First-principles data

When MnGa2SbO8 (space group Cmmm) is calculated with r2SCAN+U, the ΔH$_f$ is -1.77 eV atom⁻¹. We ran r2SCAN+rVV10 on Ba2MnSe4 (space group Pnma) and found that its theoretical full band gap of the gapped spin channel is 1.97 eV. When GaMgSn$_2$ (space group Cmmm) is calculated with r2SCAN, the Im ε$_{inter}$ at ħω = 0.5 eV is 91, the Im ε$_{inter}$ at ħω = 0.75 eV is 88, the Im ε$_{inter}$ at ħω = 1 eV is 60, the Im ε$_{inter}$ at ħω = 1.25 eV is 49, the Im ε$_{inter}$ at ħω = 1.5 eV is 34 and the Im ε$_{inter}$ at ħω = 2 eV is 17. When LaGaSi2 (space group P-3m1) is calculated with r2SCAN, the lanthanum 5d occupation number per atom is 2.2, the centroid of the occupied La 5d PDOS (E$_F$ = 0) is -2.59 eV, the lanthanum 4f occupation number per atom is 0.2, the centroid of the occupied La 4f PDOS (E$_F$ = 0) is -1.59 eV, the gallium 4s occupation number per atom is 1.0 and the centroid of the occupied Ga 4s PDOS (E$_F$ = 0) is -7.35 eV.